Within LC-ωPBE-D3(BJ)/SMD//B3LYP-D4, the aqueous oxidation of the Si-Si bond of SiH(SiH3)F-SiH3 (a cluster model of silicon) by HO2⁻ (3 further explicit waters, etchant at 1 mol/L, multistep oxidation) (remark: this method missed its lab check; rough, as its top isn't a saddle) is found to have a Gibbs energy barrier at 25 °C (largest rise from the reactants or any minimum reached first, even off the path) of 49.1 kJ/mol and a log10 of the Eyring rate per bond in s⁻¹ (25 °C, 1 mol/L of etchant) of 4.2. Within r²SCAN+rVV10, 1,2,4-triazole adsorbed on bare RuO2(110) (intact molecule, surface coverage 0.85 nm^-2) (remark: the slab's magnetism is unchecked; the slab's magnetism is probably much exaggerated) is found to have a net Bader charge on the adsorbate of 0.14 e, a work function change on adsorption of -0.23 eV and a magnitude of the adsorbate's Hirshfeld spin moment of 0.01 μB. the surface reaction cyclo[CCHCHCH(O)CHCH](ads) → cyclo[CCCHCH(O)CHCH](ads) + H(ads) on Ru(10-15) was studied in r²SCAN+rVV10//rev-vdW-DF2 (remark: the same calculation in rev-vdW-DF2 missed its lab check), where its activation barrier from the adsorbed reactant equals 0.74 eV. One impact of a neutral 15 eV Ar atom on clean Si(100) (p(2×2), buckled dimers) (at normal incidence, aiming point 0.1 Å from the highest Si atom, line of incidence 0.10 Å from surface Si and 1.82 Å from Si at a depth of 1.4 Å, substrate at 0 K, depths relative to the highest substrate atom, positive into the substrate) was studied in r²SCAN molecular dynamics (remark: one trajectory, not a mean), where its kinetic energy of the slab (at 474.9 fs) equals 3.87 eV and its kinetic energy of the slab (at 516.9 fs) equals 4.29 eV.